Calculated properties

C₂₂H₁₄N₂ in P2₁/c, #14 (1.5 GPa) was studied in r2SCAN+D3(BJ), where its lattice parameter along the a axis equals 9.085 Å, its unit-cell parameter c equals 14.79 Å, its ρ equals 1.598 g/cc, its mean nearest-neighbor separation equals 1.156 Å, its smallest first-neighbour distance of nitrogen equals 1.010 Å and its first-shell N bond distance (max.) equals 1.010 Å.
scandium sesquioxide (Sc₂O₃) in P6₃mc, #186 (12 GPa) was studied in r2SCAN meta-GGA, where its lattice parameter along the a axis equals 6.984 Å, its unit-cell parameter c equals 5.124 Å, its ρ equals 4.231 g/cc, its mean nearest-neighbor separation equals 1.989 Å and its first-shell ⟨d⟩ at the Sc site equals 2.202 Å. Measurements on Sc2O3 (Ia-3) at ambient pressure find a density of 3.9 g/cm³.
Within r2SCAN meta-GGA, BaMgAgGa in R3m, #160 (+1.2% strain applied along the [0001] axis) is found to have a lattice parameter along the a axis of 4.723 Å, a unit-cell parameter c of 17.79 Å, a ρ of 4.917 g/cc, a mean nearest-neighbor separation of 2.908 Å, a smallest first-neighbour distance of silver of 2.753 Å and a first-shell Ag bond distance (max.) of 2.884 Å.
MnO₄ in P2/m, #10 (non-spin-polarized) was studied in rev-vdW-DF2, where its lattice parameter along the a axis equals 4.521 Å, its length of lattice vector b equals 2.595 Å, its unit-cell parameter c equals 4.577 Å, its ρ equals 3.865 g/cc and its mean nearest-neighbor separation equals 1.602 Å.
Within DFT (PBEsol), MnCuCo4Sn2 in P4/mmm is found to have a lattice parameter along the a axis of 3.917 Å, a unit-cell parameter c of 13.29 Å, a ρ of 9.637 g/cc, a mean nearest-neighbor separation of 2.555 Å, a smallest first-neighbour distance of tin of 2.554 Å and a first-shell Sn bond distance (max.) of 2.770 Å.
TiCuAgF8 in P3m1 (at 16 GPa) was studied in r2SCAN meta-GGA, where its lattice parameter along the a axis equals 6.075 Å, its unit-cell parameter c equals 3.905 Å, its ρ equals 4.940 g/cc, its mean nearest-neighbor separation equals 1.873 Å, its smallest first-neighbour distance of fluorine equals 1.828 Å and its first-shell F bond distance (max.) equals 1.955 Å.
Within r2SCAN meta-GGA, LaAg₂GeSb in P4/nmm, #129 is found to have a lattice parameter along the a axis of 4.519 Å, a unit-cell parameter c of 11.41 Å, a ρ of 7.822 g/cc and a mean nearest-neighbor separation of 2.841 Å.
Within HSE06 hybrid DFT, cubic monocalcium silicate perovskite in Pm3̄m, #221 (6 GPa) is found to have a lattice parameter along the a axis of 3.542 Å, a ρ of 4.340 g/cc, a mean nearest-neighbor separation of 1.918 Å, a smallest first-neighbour distance of oxygen of 1.771 Å, a first-shell O bond distance (max.) of 1.771 Å and a ΔV/V of -2.313 %. When CaSiO3 (perovskite, Pm-3m) at ambient pressure is measured, the density is 4.23 g/cm³ (298 K).
Ag₂CuS₂ in P2₁/c, #14 (4 GPa) was studied in DFT (PBEsol), where its lattice parameter along the a axis equals 3.372 Å, its length of lattice vector b equals 8.142 Å, its unit-cell parameter c equals 6.224 Å, its ρ equals 6.929 g/cc, its mean nearest-neighbor separation equals 2.350 Å and its smallest first-neighbour distance of copper equals 2.273 Å.
WNb₂S₄Se₂ in P3m1, #156 was studied in r2SCAN+D3(BJ), where its lattice parameter along the a axis equals 3.321 Å, its unit-cell parameter c equals 19.14 Å, its ρ equals 5.957 g/cc and its mean nearest-neighbor separation equals 2.489 Å.
Within HSE06 hybrid DFT, In₂Ga₃AlAs₆ in C222, #21 is found to have a lattice parameter along the a axis of 5.808 Å, a length of lattice vector b of 17.43 Å, a unit-cell parameter c of 5.831 Å, a ρ of 5.150 g/cc, a mean nearest-neighbor separation of 2.493 Å and a smallest first-neighbour distance of aluminum of 2.466 Å.
Within HSE06 hybrid DFT, CdLa₂MnO₆ in R3̄, #148 is found to have a lattice parameter along the a axis of 5.765 Å, a unit-cell parameter c of 13.40 Å, a ρ of 6.990 g/cc and a mean nearest-neighbor separation of 2.027 Å.